DFT results

- monoclinic Y<sub>2</sub>Ta<sub>2</sub>C<sub>3</sub>(001) slab (space group C2/m), 5.4 Å film: PBEsol density of states N(E) averaged over approximately E<sub>F</sub> ± 0.2 eV 0.730 states/eV per atom
- tetragonal germanium disulfide (GeS<sub>2</sub>) (space group I-42d), Ru dopant on a Ge site (RuGe), 1 in 10: HLE17 calculated maximum bandgap in the neighbourhood of the Fermi energy 0.897 eV, calculated occupied-unoccupied gap 0.897 eV; vs experiment: undoped GeS2 (amorphous, glass): optical gap = 3.2 eV (approximate)
- inverse Heusler Mn2FeAl (space group F-43m): PBEsol (remark: doubtful) formation energy -0.16 eV per atom
- hexagonal MgZr<sub>6</sub>Sn (space group P-6m2), neutral missing Zr atom (VZr) (site 2 of 2), 24-atom cell, from the pure elements: r²SCAN energy of formation 2.15 eV
- hexagonal Ti<sub>6</sub>TaSiC<sub>4</sub> (space group P-6m2), Sc dopant on a Ta site (ScTa), 1 in 4: HSE06 substitution energy E<sub>sub</sub> -0.08 eV
- rhombohedral CoCu<sub>2</sub>Al<sub>2</sub> (space group R3m): N12 density of states N(E) averaged over approximately E<sub>F</sub> ± 0.4 eV 0.654 states/eV per atom, spin polarization near the Fermi level -28.99 %, maximum local spin moment 0.867 μ_B
- orthorhombic Pd<sub>4</sub>Au<sub>3</sub>(010) slab (space group Immm), 9.9 Å film: HISS WF 5.22 eV
- tetragonal RhCo<sub>2</sub>Ni (space group I4/mmm): SevenNet-l3i5 (machine-learned potential) formation energy 0.04 eV per atom
- MgAu4Zn2Al (space group R-3m), (10-10) surface, 3.9 Å film: PBEsol density of states N(E) averaged over approximately E<sub>F</sub> ± 0.2 eV 0.330 states/eV per atom
- monoclinic Hf<sub>2</sub>Zr<sub>2</sub>N<sub>3</sub>(001) slab (space group C2/m), 10.8 Å film: PET-MAD-S 1.6 (machine-learned potential) surface energy γ 2.19 J m-2
- K3NaAu2Bi2 (space group Pm): r²SCAN formation energy -0.49 eV per atom
- monoclinic Sr<sub>2</sub>Ag<sub>2</sub>Ga(100) slab (space group C2/c), 15.0 Å film: PET-MAD-S 1.6 (machine-learned potential) surface energy γ 0.62 J m-2
- monoclinic Ir<sub>6</sub>CoNi (space group C2/m): r2SCAN+rVV10 density of states N(E) averaged over approximately E<sub>F</sub> ± 0.4 eV 0.929 states/eV per atom, spin polarization near the Fermi level -17.00 %, maximum local spin moment 2.002 μ_B
- tetragonal Sr<sub>3</sub>YZn<sub>4</sub> (space group P4/mmm): PBEsol bulk modulus B<sub>0</sub> 36 GPa
- ScTlGeBr6 (space group P312): HISS+SOC calculated energy band gap 3.95 eV
- tetragonal CaPd<sub>2</sub>PAs(100) slab (space group I4mm), 4.2 Å film: rMS-RPBEl calculated energy band gap 0.00 eV
- BaLaAu2Zn2 (space group P-3m1), Al substituting for Zn, 1 in 8: r²SCAN substitution energy E<sub>sub</sub> -0.04 eV
- TiAl3-type VPt<sub>3</sub>, Zr dopant on a Pt site (Zr<sub>Pt</sub>) (site 2 of 2), 1 in 27: HSE06 (remark: doubtful: it includes the strain energy of another functional's geometry) substitution energy E<sub>sub</sub> -2.02 eV
- trigonal HfTa<sub>2</sub>Cr<sub>8</sub>Al (space group P3m1), neutral missing Cr atom (VCr) (site 1 of 4), 36-atom cell, from the pure elements: r²SCAN energy of formation 3.06 eV
- monoclinic LaTlInBiSe<sub>4</sub> (space group P2/m): HSE06 formation energy -0.99 eV per atom
- SrRhBi (space group P21/m), (010) surface, 11.3 Å film: HSE06 density of states N(E) averaged over approximately E<sub>F</sub> ± 0.2 eV 0.467 states/eV per atom
- rhombohedral FeIr<sub>2</sub>Pd(11-20) slab (space group R-3m), 8.1 Å film: r²SCAN (remark: doubtful) WF 4.65 eV
- tetragonal PdTeI (space group P4<sub>2</sub>/mmc), Br dopant on a Te site (BrTe), 1 in 8: WC (remark: doubtful: it includes the strain energy of another functional's geometry) substitution energy E<sub>sub</sub> -0.04 eV
- tetragonal Ag<sub>7</sub>Cu<sub>3</sub>(110) slab (space group P4/mmm), 4.0 Å film: r2SCAN+rVV10 (remark: doubtful: it includes the strain energy of another functional's geometry) surface energy γ 1.39 J m-2